Computed values

The reaction N-H* + RuO4 → N-RuO3(OH)* on α-cristobalite SiO2(101) with 4.9 NH2 per nm² (1.63 nm² cell, gas at 10 Pa) was studied in transition-state theory on rev-vdW-DF2//r2SCAN+rVV10 (remark: this method missed its lab check on sticking probabilities; the slab has a lower form; the surface is metastable, as it has a lower form), where its kB T² d ln k/dT for the reaction from the adsorbed state at 250 °C equals 1.22 eV, its log10 of the first-order rate constant for reaction of the adsorbed species, in s⁻¹, at 250 °C equals 0.6, its log10 of the backward rate constant (s⁻¹) at 250 °C equals 9.2 and its log10 of the one-way (forward) rate per site in s⁻¹ at 250 °C, with no reverse reaction equals -8.6.
Within transition-state theory on optB88-vdW//r2SCAN+rVV10, the reaction [C6H4N3]* + Mo(CO)6 → [C6H4N3]Mo(CO)5* + CO at a full inhibitor layer of benzotriazole (bound by benzotriazole + OH* → C6H4N3* + H2O; 3.6 per nm²), less one molecule per cell, on amorphous Al2O3 with 7.2 OH per nm² (1.11 nm² cell, gas at 10 Pa) (remark: not checked against measurements; an unconfirmed saddle; one patch of a glass that a learned potential made; the slab has a lower form; with estimated vibrations) is found to have a kB T² d ln k/dT for the reaction from the adsorbed state at 250 °C of 1.41 eV, a log10 of the first-order rate constant for reaction of the adsorbed species, in s⁻¹, at 250 °C of -1.2, a log10 of the backward rate constant (s⁻¹) at 250 °C of 4.1 and a base-10 logarithm of the reactive sticking coefficient, 250 °C of -10.0.